Within DFT-r2SCAN, F on S's site next to P on S's site in 2H-MoS2 [P63/mmc] (2H polytype, at the measured lattice, charge 0) (remark: such values missed their lab check, which had only other elements) is found to have an initial-state Mo 3d binding-energy shift from the perfect crystal (one atom 1.7 Å from the defect's centre) of -0.01 eV, an initial-state S 2p binding-energy shift from the perfect crystal (mean over 2 atoms 2.7 Å from the defect's centre) of 0.01 eV, an initial-state Mo 3d binding-energy shift from the perfect crystal (one atom 2.8 Å from the defect's centre, the lower in value of 2 sorts there) of -0.29 eV, an initial-state Mo 3d binding-energy shift from the perfect crystal (one atom 2.8 Å from the defect's centre, the higher in value of 2 sorts there) of 0.33 eV, an initial-state S 2p binding-energy shift from the perfect crystal (mean over 2 atoms 3.4 Å from the defect's centre) of 0.00 eV and an initial-state Mo 3d binding-energy shift from the perfect crystal (one atom 3.6 Å from the defect's centre, the lower in value of 2 sorts there) of -0.30 eV.